At the r2SCAN ΔSCF on r2SCAN+rVV10 geometries level, a surface Si atom (bonded to 3 O, and to O of the adsorbate; 1.3 Å below the adsorbate-free surface's top heavy atom) beside reacted acetone (inserted into a surface Si-O bond) on amorphous SiO2 with 4.1 OH per nm² (coverage 0.69 per nm²) (remark: its lab check passed, but had no case like this; one small patch, and a learned potential made the glass; the surface is metastable, as it has a lower form; other products may be lower) shows an E_B(Si 2p3/2) (adsorbate-free surface E_vac = 0, calibrated to one experimental line) of 109.01 eV, a binding energy offset of the silicon 2p3/2 photoemission peak from the substrate's own peak of 0.15 eV, a ΔBE_initial(Si 2p3/2) vs. substrate peak of 0.00 eV and a core-hole screening contribution to the Si 2p3/2 BE shift relative to the substrate signal of 0.15 eV.
At the PBEsol ΔSCF on r2SCAN+rVV10 geometries level, a surface Si atom (bonded to 3 Si, and to O of the adsorbate; 0.2 Å below the adsorbate-free surface's top heavy atom) beside reacted Si(OEt)4 (split into C6H15O3Si (on Si) and C2H5O (on Si)) on bare Si(100), with buckled dimers (p(2×2)) (coverage 0.85 per nm²) (remark: its lab check passed, but had no case like this; other products may be lower) shows an E_B(Si 2p3/2) (adsorbate-free surface E_vac = 0, calibrated to one experimental line) of 104.99 eV and a binding energy offset of the silicon 2p3/2 photoemission peak from the substrate's own peak of 0.65 eV.
According to r2SCAN ΔSCF on r2SCAN+rVV10 geometries, a surface Si atom (bonded to 3 Co and 3 Si, and to N of the adsorbate; 0.1 Å below the adsorbate-free surface's top heavy atom) beside intact adsorbed NH3 on clean CoSi₂(111) with the surface stacking sequence Si/Co/Si (adsorbed at a surface density of 0.91 × 10¹⁴ per cm²) (remark: its lab check passed, but had no case like this) has a Si 2p3/2 BE (vs. E_F, one-point calibration to experiment) of 99.58 eV, a binding energy offset of the silicon 2p3/2 photoemission peak from the substrate's own peak of 0.19 eV, a ΔBE_initial(Si 2p3/2) vs. substrate peak of 0.19 eV and a core-hole screening contribution to the Si 2p3/2 BE shift relative to the substrate signal of 0.00 eV.
At the r2SCAN ΔSCF on r2SCAN+rVV10 geometries level, a Si atom (bonded to 3 O and C, and to O of the surface) of intact adsorbed SiPh(OMe)3 on hydroxylated monoclinic HfO2(-111), with 2.3 terminal OH and 2.3 bridging OH per nm² (coverage 0.76 per nm²) (remark: its lab check passed, but had no case like this) shows an E_B(Si 2p3/2) (adsorbate-free surface E_vac = 0, calibrated to one experimental line) of 107.19 eV.
According to r2SCAN ΔSCF on r2SCAN+rVV10 geometries, a Si atom (bonded to 4 Cl, and to N of the surface) of intact adsorbed SiCl4 on (0001) face of beta-Si₃N₄ bearing 6.0 NH₂ and 6.0 NH species per square nanometre (adsorbed at a surface density of 0.67 × 10¹⁴ per cm²) (remark: its lab check passed, but had no case like this) has an E_B(Si 2p3/2) (adsorbate-free surface E_vac = 0, calibrated to one experimental line) of 107.34 eV, a binding energy offset of the silicon 2p3/2 photoemission peak from the substrate's own peak of 2.67 eV, a ΔBE_initial(Si 2p3/2) vs. substrate peak of 2.62 eV and a core-hole screening contribution to the Si 2p3/2 BE shift relative to the substrate signal of 0.05 eV.
According to RPBE ΔSCF on r2SCAN+rVV10 geometries, a Si atom (in C3H9Si; bonded to 3 C, and to Ir of the surface) of the adsorbed product of the step SiHMe3 → SiMe3* + H* on bare Ir(111) surface (adsorbed at a surface density of 0.98 × 10¹⁴ per cm²) (remark: its lab check passed, but had no case like this; the product may have lower forms) has a Si 2p3/2 BE (vs. E_F, one-point calibration to experiment) of 98.89 eV.
According to PBEsol ΔSCF on r2SCAN+rVV10 geometries, a Si atom (in C3H9Si; bonded to 3 C, and to O of the surface) of the adsorbed product of the step O-H* + SiMe3(NMe2) → O-SiMe3* + HNMe2 on Si0.5Ge0.5(100), with OH on each dimer's Si and H on its Ge, on alternate sides of the row (coverage 0.82 per nm²) (remark: its lab check passed, but had no case like this; one random arrangement of the alloy; the product may have lower forms) has an E_B(Si 2p3/2) (adsorbate-free surface E_vac = 0, calibrated to one experimental line) of 105.45 eV and a binding energy offset of the silicon 2p3/2 photoemission peak from the substrate's own peak of 1.69 eV.
According to RPBE ΔSCF on r2SCAN+rVV10 geometries, a surface Si atom (bonded to 4 Ni and Si, and to O of the adsorbate; 0.1 Å above the adsorbate-free surface's top heavy atom) beside intact adsorbed acetone on bare (010) surface of NiSi (space group Pnma, b < a and b < c) (adsorbed at a surface density of 0.89 × 10¹⁴ per cm²) (remark: its lab check passed, but had no case like this; the thin slab distorts; the surface is metastable, as it has a lower form) has a Si 2p3/2 BE (vs. E_F, one-point calibration to experiment) of 99.83 eV and a binding energy offset of the silicon 2p3/2 photoemission peak from the substrate's own peak of 0.15 eV.
According to RPBE ΔSCF on r2SCAN+rVV10 geometries, a Si atom (in C6H19N2Si, which has no bond to the surface; bonded to 2 N and 2 C) of reacted SiMe2(NMe2)2 (turned into C6H19N2Si (with H from the slab, with no bond to the surface)) on Ru(0001) surface with a monolayer of hydrogen adsorbed at fcc hollow sites (adsorbed at a surface density of 0.99 × 10¹⁴ per cm²) (remark: its lab check passed, but had no case like this; other products may be lower; the hole is probably overscreened in this small cell; a charge-transfer final state, so the main line may lie higher) has a Si 2p3/2 BE (vs. E_F, one-point calibration to experiment) of 102.92 eV.
According to PBEsol ΔSCF on r2SCAN+rVV10 geometries, a Si atom (in SiH; bonded to H, and to 3 W of the surface; one of 2 alike) of reacted Si2H6 (split into 2 × SiH3 (on W)) on bare W(110) surface (adsorbed at a surface density of 0.88 × 10¹⁴ per cm²) (remark: its lab check passed, but had no case like this; other products may be lower) has a Si 2p3/2 BE (vs. E_F, one-point calibration to experiment) of 99.85 eV.
According to RPBE ΔSCF on r2SCAN+rVV10 geometries, a surface Si atom (bonded to 4 Ti and 2 Si, and to Mg of the adsorbate; level with the adsorbate-free surface's top heavy atom; one of 2 alike) beside intact adsorbed MgCp2 on TiSi₂(001) (Strukturbericht C54, clean surface) (adsorbed at a surface density of 0.64 × 10¹⁴ per cm²) (remark: its lab check passed, but had no case like this; the thin slab distorts; the surface is metastable, as it has a lower form; partly dissociated, with a bond stretched by over 18%) has a Si 2p3/2 BE (vs. E_F, one-point calibration to experiment) of 99.18 eV and a binding energy offset of the silicon 2p3/2 photoemission peak from the substrate's own peak of 0.10 eV.